LAK on r²SCAN geometries run on amorphous 1:1:2 indium-gallium-zinc oxide, O atom (bonded to 1 Ga and 3 Zn at 1.89 to 2.07 Å), pristine structure from quench run 5 (remark: such values missed their lab check; a learned potential made the glass) finished: C_Q (e²qQ/h) of ¹⁷O = -2.72 MHz
r²SCAN run on amorphous form of InGaZnO4, O atom (bonded to 2 In, 1 Ga and 1 Zn; 3.43 Å from the defect) at an O vacancy holding two H (charge +2; as one H on metal and a hydroxyl; the missing O was bonded to 1 In, 1 Ga and 1 Zn; nearest metals Zn at 1.9 Å, Ga at 2.0 Å, In at 2.5 Å, Ga at 2.7 Å and Ga at 3.1 Å) (remark: such values missed their lab check; a learned potential made the glass) finished: C_Q (e²qQ/h) of ¹⁷O = 0.35 MHz, electric field gradient asymmetry parameter = 0.82